First-principles data

When Ruddlesden-Popper SrSm2Al2O7 is calculated with hybrid DFT (HSE06), the calculated largest gap near E_F is 3.175 eV, the calculated HOMO-LUMO gap is 3.175 eV and the maximum atom-resolved spin moment is 4.886 Bohr magnetons. Experimentally, undoped GaN (2H, P63mc) has a band gap of 3.4 eV. When Re substituting for Ga in wurtzite GaN (P63mc) (4.17% Re) is calculated with DFT (r2SCAN), the calculated largest gap near E_F is 2.451 eV and the calculated HOMO-LUMO gap is 0.000 eV. When MoNCl3 (P-1, triclinic) is calculated with B3LYP, the calculated largest gap near E_F is 3.032 eV and the calculated HOMO-LUMO gap is 3.032 eV. When the neutral O vacancy (VO) (site 1 of 2) in Li2PdTeO6 (R3, rhombohedral) (supercell size: 40 atoms) is calculated with hybrid DFT (HSE06), the calculated largest gap near E_F is 2.066 eV and the calculated HOMO-LUMO gap is 2.066 eV. We ran RS-DDH on a neutral Mg-on-Sn antisite defect (MgSn) (site 1 of 2) in ordered Mg0.5Zn0.5SnO2 (Pm, monoclinic) (supercell size: 32 atoms) and found that its calculated largest gap near E_F is 2.785 eV and its calculated HOMO-LUMO gap is 2.785 eV. When B-site Sn (SnB) in Be2BO3F (R-3c, rhombohedral) (1/6 substitution) is calculated with HISS, the calculated largest gap near E_F is 3.884 eV, the calculated HOMO-LUMO gap is 2.648 eV, the net spin magnetisation per cell is 1 Bohr magnetons and the maximum atom-resolved spin moment is 0.145 Bohr magnetons. We ran GAM on a neutral Y self-interstitial (Y_i) in Y6UO12 (R-3, rhombohedral) (supercell size: 38 atoms) and found that its calculated largest gap near E_F is 2.087 eV and its calculated HOMO-LUMO gap is 0.000 eV. Measurements on undoped ZnGeAs2 (chalcopyrite, I-42d) find a band gap of 1.15 eV (at Γ). When Ge-site Ta (TaGe) in chalcopyrite ZnGeAs2 (doped with 10% tantalum) is calculated with RS-DDH, the calculated largest gap near E_F is 0.555 eV, the calculated HOMO-LUMO gap is 0.555 eV, the net spin magnetisation per cell is 1 Bohr magnetons and the maximum atom-resolved spin moment is 0.506 Bohr magnetons. When a neutral Cu interstitial in KCuS (P63/mmc) (24-atom cell) is calculated with hybrid DFT (HSE06) (remark: doubtful), the calculated largest gap near E_F is 0.771 eV. We ran mBEEF on the neutral P vacancy (VP) (site 3 of 4) in ordered AlP0.8Sb0.2 (Cm, monoclinic) (supercell size: 50 atoms) and found that its calculated largest gap near E_F is 0.453 eV and its calculated HOMO-LUMO gap is 0.453 eV. When a neutral Cd interstitial in CdZn7S7Se (Pm) (32-atom cell) is calculated with DFT (r2SCAN), the calculated largest gap near E_F is 0.687 eV and the calculated HOMO-LUMO gap is 0.438 eV. We ran DFT (r2SCAN) on a neutral Te-on-S antisite defect (TeS) (site 1 of 2) in a sheet of ordered In2SSe1.5Te0.5 (supercell size: 20 atoms) and found that its calculated largest gap near E_F is 0.548 eV and its calculated HOMO-LUMO gap is 0.548 eV.